Calculated properties

At the harmonic transition-state theory on optB88-vdW//rev-vdW-DF2 level, the reaction SiH2I2* → SiH2I* + I* on Co/Si-terminated CoSi(100) precovered with 3.4 CO per nm² (1.17 nm² cell) (remark: the same calculation in rev-vdW-DF2 missed its lab check on clean surfaces' barriers) shows a log₁₀(k_−1/s⁻¹), reverse step, per site with θ = 1 for each reacting adsorbate, T = 300 °C of 3.4 and a log10(reaction probability per collision from the gas) at 300 °C, site blocking by the layer ignored of 0.0.

According to one-shot HSE06 on r²SCAN+rVV10 orbitals and geometries, a slab model of the antipolar orthorhombic Pbca HfO$_{2}$ (201) surface (free-standing, 8 cation layers) (top and bottom surfaces each with 6 H$_{2}$O added per 74 Å², Miller indices of the 10.0 × 5.2 × 5.0 Å cell) (remark: not checked against measurements; some molecules are loosely bound and turn easily; sensitive to the arrangement of H; the k-mesh can miss a band edge) has an E$_{vac}$ − E$_{CBM}$(bulk) averaged over both faces of 1.40 eV.

According to LAK on r²SCAN geometries, an O atom (bonded to 3 In; 2.76 Å from the defect) at an O vacancy (charge +2; the missing O was bonded to 4 In; nearest metals In at 2.2 Å, In at 2.4 Å, In at 2.5 Å, In at 2.7 Å and In at 3.6 Å) in amorphous oxide with a metal composition of In:Ga:Zn = 4:1:1 (remark: such values missed their lab check; a learned potential made the glass) has a ¹⁷O NMR quadrupolar coupling parameter C_Q of 3.62 MHz.

According to rev-vdW-DF2, Cl at a subsurface interstitial site of Si-terminated IrSi(011) (b < a < c setting, Cl coverage 1.3 nm⁻², lowest-energy site ≤ 2.15 Å deep) (remark: a host atom moved far off its site; metastable, as a structure with a displaced host atom lies over 1 eV lower) has a maximal displacement magnitude among host atoms of 1.45 Å and a host-lattice strain energy of 4.36 eV.